transition-state theory on rev-vdW-DF2//r2SCAN+rVV10 predicts that the reaction GeH3SiH3(g) → GeH3* + SiH3* (dissociative adsorption; the two halves go to opposite ends of two neighbouring dimers) at whichever two nearby dimer atoms give the lowest path (bare Si and bare Si) on clean (001) surface of silicon with 2×1 periodicity (2.36 nm² cell) (remark: r2SCAN+rVV10 missed its lab check on barriers; other bonds change too) has a log10(k/s⁻¹) from the adsorbed state at 800 °C of 10.8 and a log10(k/s⁻¹) from the adsorbed state at 1000 °C of 11.1.
transition-state theory on r2SCAN+rVV10 gives the reaction GeH3* → GeH2* + H* (decomposition of an adsorbed fragment; the group's H moves to a surface Si atom that is three or more bonds from its site, and its Ge atom bonds to a surface Si atom that is two bonds from its site) at the two atoms of one dimer (Ge-GeH3 and Ge-H) on otherwise clean Si(001)-2×1 (2.36 nm² cell) (remark: this method missed its lab check on barriers; a bare dimer is flat rather than buckled in some state; a lower path may exist; a spin crossing wasn't calculated; a structure isn't fully relaxed) a log10 k (k in s⁻¹) at 400 °C of 9.0, a log10 k (k in s⁻¹) at 600 °C of 9.8, a log10 k (k in s⁻¹) at 800 °C of 10.4 and a log10 k (k in s⁻¹) at 1000 °C of 10.8.
transition-state theory on r2SCAN+rVV10 gives the etch step (*O)SiF3 + HF(g) + HF(g) → *OH + HF(g) + SiF4(g) (HF breaking the last Si-O back bond, with a second HF as the proton's relay; once the site has reacted with 2 HF) on (101)-oriented SiO$_2$ in the alpha-cristobalite phase with 4.9 surface F atoms per nm² (1.63 nm² cell) (remark: this method missed its lab check on barriers; a lower adsorbed state, with the proton already passed, may exist) a log10(k/s⁻¹) for barrier crossing from the adsorbed state at 25 °C of -7.8, a log10(k/s⁻¹) for barrier crossing from the adsorbed state at 250 °C of 0.6 and a log10(k/s⁻¹) for barrier crossing from the adsorbed state at 600 °C of 5.0.